We ran r2SCAN+rVV10 on a nanosheet of SnBiSbTe₄ (space group R3m, #160) (2 layers) (remark: doubtful) and found that its electron affinity (EA) is 4.27 eV.
We ran DFT (PBE) on a (112̄0) slab of Si₂CGe (space group P3m1, #156) (6.8 Å film) and found that its electron affinity (EA) is 4.27 eV.
We ran HSE06 hybrid DFT on a nanosheet of ordered Bi₂S₁.₅Te₁.₅ (space group C2/m, #12) (2 layers) and found that its electron affinity (EA) is 4.89 eV.
When the (11-20) surface of Zn2SSe (space group R3m) (3.9 Å film) is calculated with DFT (PBE), the electron affinity (EA) is 3.22 eV.
When a nanosheet of ordered In₀.₅Ga₀.₅Se (space group P6₃mc, #186) (4 layers) is calculated with HSE06@PBE (remark: doubtful), the electron affinity (EA) is 4.19 eV.
We ran revPBE on a (0 0 1) slab of Te₁₁Se (space group C2, #5) (5.9 Å film) and found that its electron affinity (EA) is 3.69 eV.
We ran DFT (PBE) on the (11-20) surface of CdZnSSe (space group P3m1) (8.2 Å film) and found that its electron affinity (EA) is 4.07 eV.
We ran HSE06@PBE on a (112̄0) slab of ordered Mg₀.₅Hg₀.₅Se₀.₅Te₀.₅ (space group R3m, #160) (4.4 Å film) and found that its electron affinity (EA) is 3.30 eV.